C14H12CuN8S2 (C2/c) by r2SCAN+rVV10 shifted to the HSE06 gap => 589 nm refractive index for polarization 24° off the c-axis 1.67, refractive index n at 36° from [100] (λ = 589 nm) 1.81, refractive index at 589 nm for light polarized along b 1.94
monoclinic CsKMgBr₄ (P2₁/m, no. 11) by r2SCAN+rVV10 shifted to the HSE06 gap => refractive index at 589 nm for light polarized along b 1.69, refractive index along a* (λ = 589 nm) 1.69, n (E ∥ c, λ = 589 nm) 1.71
triclinic C₃₂H₂₈Br₂CuN₄ (P1̄, no. 2) by r2SCAN+rVV10 shifted to the HSE06 gap => real part of the refractive index at 589 nm with the electric field 22° off the b axis 1.76, 589 nm refractive index for polarization 41° off the c-axis 1.92, 589 nm refractive index for polarization 50° off the c-axis 1.97
rhombohedral BiCu₃Se₃ (R3̄, no. 148) by r2SCAN shifted to the HSE06 gap+SOC => ordinary refractive index at 589 nm 3.18, n (E ∥ c, λ = 589 nm) 4.03
orthorhombic Ba₄In₂O₇ (Cmcm, no. 63) by r2SCAN+rVV10 shifted to the HSE06 gap => refractive index at 589 nm for light polarized along a 2.01, refractive index at 589 nm for light polarized along b 2.06, n (E ∥ c, λ = 589 nm) 2.01
monoclinic Li₄PbCoO₆ (C2, no. 5) by r2SCAN+U shifted to the HSE06 gap => n(589 nm, E ⊥ ab) 2.29, refractive index at 589 nm for light polarized along a 2.44, refractive index at 589 nm for light polarized along b 2.47
triclinic MnCmGeO₅ (P1̄, no. 2) by r2SCAN+U shifted to the HSE06 gap => refractive index n at 35° from [100] (λ = 589 nm) 2.00, real part of the refractive index at 589 nm with the electric field 21° off the b axis 2.07, n (E ∥ c, λ = 589 nm) 2.18
cristobalite-type BAsO₄ by r2SCAN shifted to the HSE06 gap => ordinary refractive index at 589 nm 1.70, n (E ∥ c, λ = 589 nm) 1.67; vs lab value: refractive index 1.681 (at 589 nm, in the basal plane), refractive index 1.69 (at 589 nm, along c)